Computed values

Formula & Space group & Case & Method & Result \\
\hline
Cd$_{3}$Be$_{2}$S$_{5}$ (cadmium beryllium sulfide) & Imm2, orthorhombic & - & GGA-PBEsol & effective mass of electrons 0.21 m₀ \\
delafossite CoO$_{2}$Pt & - & under +3.38% shear between [1$\bar{1}$00] and [0001] & HSE & DOS near E$_{F}$ (about ±0.2 eV) 0.063 states/eV per atom; strain energy E$_{s}$ 3.295 meV per atom; shearing stress (τ) 3.078 GPa \\
ScPt$_{2}$Zn intermetallic & P4/mmm, tetragonal & - & r²SCAN & enthalpy of formation -1.04 eV/atom \\
HgBr (mercurous bromide) & I4/mmm, tetragonal & - & rev-vdW-DF2 & hole effective mass m$_{h}$* harmonically averaged over directions 0.747 m₀ \\